Computed values

the reaction CH3CH2I* → C2H5* + I* on Ru(0001); harmonic transition-state theory on rev-vdW-DF2 (remark: this method missed its lab check on barriers; further bonds break past the saddle); decadic logarithm of the forward rate coefficient in s⁻¹ at 200 °C 12.6; decadic logarithm of the forward rate coefficient in s⁻¹ at 300 °C 12.7; decadic logarithm of the forward rate coefficient in s⁻¹ at 400 °C 12.8; log10 of the reverse rate coefficient in s⁻¹ per surface site at 300 °C, for unit coverages of the reacting species -1.3; common logarithm of the reaction probability per molecule striking the surface from the gas at 300 °C 0.0
the reaction MoOF4* → MoF4* + O* on Mo(321); harmonic transition-state theory on optB88-vdW//rev-vdW-DF2 (remark: the same calculation in rev-vdW-DF2 missed its lab check on barriers; it probably has a faster way to split; no saddle, as the path falls straight to the products); decadic logarithm of the forward rate coefficient in s⁻¹ at 200 °C 11.2; decadic logarithm of the forward rate coefficient in s⁻¹ at 300 °C 11.4; decadic logarithm of the forward rate coefficient in s⁻¹ at 400 °C 11.6; log10 of the reverse rate coefficient in s⁻¹ per surface site at 300 °C, for unit coverages of the reacting species 2.0; common logarithm of the reaction probability per molecule striking the surface from the gas at 300 °C 0.0